Computed values

Calculations on Mg4CdSe5 (#36) with r²SCAN+rVV10 yield a volume of 26 Å³ per atom.